Simulation summary

| Crystal | Symmetry | Case | Functional | Result | measured |
|---|---|---|---|---|---|
| Mn2CrO6 | P42/mnm | - | r²SCAN+U | crystallographic density Dx 5.12 g cm⁻³ | - |
| CuFe5O8 | R-3m | - | r²SCAN+U | crystallographic density Dx 5.27 g cm⁻³; formation energy with respect to competing phases 61 meV/atom; density of states at the Fermi level 0.07 per eV per atom | - |
| CaOs2B2 | Fddd | NSP calculation | DFT (PBE) | crystallographic density Dx 9.86 g cm⁻³; cohesive energy 6.47 eV/atom; density of states at the Fermi level 0.61 per eV per atom | - |
| ScCoH4 | Cmcm | NSP calculation | r2SCAN meta-GGA | crystallographic density Dx 4.27 g cm⁻³; cohesive energy 3.41 eV/atom; density of states at the Fermi level 0.33 per eV per atom | - |
| BiCoTe | P213 | - | r2SCAN meta-GGA | crystallographic density Dx 10.11 g cm⁻³; formation energy with respect to competing phases 151 meV/atom; cohesive energy 3.09 eV/atom | - |
| Li2GeAs2 | C2/c | - | r2SCAN meta-GGA | crystallographic density Dx 3.76 g cm⁻³; cohesive energy 2.98 eV/atom | - |
| ThTi2N4 | Pbcn | - | r2SCAN meta-GGA | crystallographic density Dx 6.99 g cm⁻³; formation energy with respect to competing phases 31 meV/atom; cohesive energy 6.65 eV/atom | - |
| Mg2Mn3CrO8 | C2/m | - | r2SCAN meta-GGA | crystallographic density Dx 4.41 g cm⁻³; formation energy with respect to competing phases 26 meV/atom; cohesive energy 5.21 eV/atom | - |
| Ni2ZnAl | P4/mmm | - | r2SCAN meta-GGA | crystallographic density Dx 7.47 g cm⁻³; cohesive energy 4.06 eV/atom; density of states at the Fermi level 0.46 per eV per atom | - |
| LaZrF7 | P21 | - | r2SCAN meta-GGA | crystallographic density Dx 3.84 g cm⁻³; formation energy with respect to competing phases 33 meV/atom; cohesive energy 5.97 eV/atom | - |
| LiBeH3 | P-1 | - | r2SCAN meta-GGA | crystallographic density Dx 0.68 g cm⁻³; formation energy with respect to competing phases 27 meV/atom; cohesive energy 2.73 eV/atom | - |
| CsMnMoCl6 | F-43m | - | DFT (PBE) | crystallographic density Dx 3.26 g cm⁻³; formation energy with respect to competing phases 146 meV/atom; cohesive energy 3.31 eV/atom | - |
| Ca2InTaO6 | I4/m | - | r2SCAN meta-GGA | crystallographic density Dx 6.17 g cm⁻³; formation energy with respect to competing phases 67 meV/atom; cohesive energy 6.07 eV/atom | - |
| cubic perovskite SrCoO3 | Pm-3m | - | r²SCAN+U | crystallographic density Dx 5.77 g cm⁻³; density of states at the Fermi level 0.22 per eV per atom | density = 5.605 g/cm³ (perovskite, from unit-cell volume) |
| WCo7P2 | I4/mmm | - | r2SCAN meta-GGA | crystallographic density Dx 9.73 g cm⁻³; cohesive energy 4.99 eV/atom; density of states at the Fermi level 0.475 per eV per atom | - |
| BaRh3As2 | P6/mmm | - | r2SCAN meta-GGA | crystallographic density Dx 8.91 g cm⁻³; formation energy with respect to competing phases 88 meV/atom; cohesive energy 4.71 eV/atom; density of states at the Fermi level 0.69 per eV per atom | - |
| LuRhF8 | Cccm | - | r2SCAN meta-GGA | crystallographic density Dx 4.84 g cm⁻³; formation energy with respect to competing phases 24 meV/atom; cohesive energy 4.33 eV/atom | - |
| RhH3 | Immm | no spin | r2SCAN meta-GGA | crystallographic density Dx 6.48 g cm⁻³; density of states at the Fermi level 0.169 per eV per atom | - |
| Nb2ZnC | P63/mmc | - | r2SCAN meta-GGA | crystallographic density Dx 7.52 g cm⁻³; cohesive energy 5.92 eV/atom; density of states at the Fermi level 0.30 per eV per atom | - |
| Ca2Ni | R-3m | - | DFT (PBE) | crystallographic density Dx 2.57 g cm⁻³; cohesive energy 2.84 eV/atom; density of states at the Fermi level 0.38 per eV per atom | - |
| MgRu | Pm-3m | - | DFT (PBE) | crystallographic density Dx 6.78 g cm⁻³; formation energy with respect to competing phases 377 meV/atom; cohesive energy 3.85 eV/atom; density of states at the Fermi level 1.47 per eV per atom | - |
| CrB-type SrSi | - | - | r2SCAN meta-GGA | crystallographic density Dx 3.47 g cm⁻³; formation energy with respect to competing phases -50 meV/atom; cohesive energy 3.78 eV/atom; density of states at the Fermi level 0.28 per eV per atom | density = 3.39 g/cm³ (CrB type (CaSi isotype), single crystal) |
| PdCl2 | C2/m | - | r2SCAN meta-GGA | crystallographic density Dx 3.97 g cm⁻³; formation energy with respect to competing phases 33 meV/atom; cohesive energy 2.87 eV/atom | PdCl2 (phase not stated): cohesive energy = 2.83 eV per atom (heats of formation); PdCl2 (rhombic, Pnnm): density = 4 g/cm³ |
| Li3AlHfO5 | Cm | - | r2SCAN meta-GGA | crystallographic density Dx 5.59 g cm⁻³; formation energy with respect to competing phases 76 meV/atom; cohesive energy 5.80 eV/atom | - |
| α-Sr2CrO4 | I4/mmm | - | r²SCAN+U+rVV10 | crystallographic density Dx 5.35 g cm⁻³; formation energy with respect to competing phases -16 meV/atom | - |
| BaTcTeO6 | P2/c | - | r2SCAN meta-GGA | crystallographic density Dx 5.41 g cm⁻³; formation energy with respect to competing phases 82 meV/atom; cohesive energy 4.88 eV/atom | - |
| TlAlTi2O6 | C2/m | - | r²SCAN+rVV10 | crystallographic density Dx 5.39 g cm⁻³; cohesive energy 6.28 eV/atom | - |
| BaHgIn | P63/mmc | - | r2SCAN meta-GGA | crystallographic density Dx 7.62 g cm⁻³; formation energy with respect to competing phases 50 meV/atom; cohesive energy 2.20 eV/atom; density of states at the Fermi level 0.60 per eV per atom | - |
| NbSeBr3 | P2/c | - | r²SCAN+D4 | crystallographic density Dx 4.70 g cm⁻³; formation energy with respect to competing phases -4 meV/atom | - |
| MoBr2F | Pmmn | - | r²SCAN+rVV10 | crystallographic density Dx 4.66 g cm⁻³; formation energy with respect to competing phases 70 meV/atom; cohesive energy 3.77 eV/atom | - |
| GdBO3 | P212121 | - | DFT (PBE) | crystallographic density Dx 6.64 g cm⁻³; formation energy with respect to competing phases 84 meV/atom; cohesive energy 6.84 eV/atom | - |
| CaTmNiGe3 | Pmmn | - | r2SCAN meta-GGA | crystallographic density Dx 6.93 g cm⁻³; formation energy with respect to competing phases 39 meV/atom; density of states at the Fermi level 0.48 per eV per atom | - |